compound; system; method; remark; Eea relative to the bulk conduction-band edge (mean of both sides) [eV]
t-HfO2 (101) slab in vacuum (P42/nmc, 6 cation layers); indices based on a 3.6 × 3.6 × 5.2 Å unit cell, 1×2 in-plane supercell, no adsorbates; r²SCAN+rVV10; "not checked against measurements; it may have no barrier to the lower form; only metastable; the k-mesh can miss a band edge"; 2.41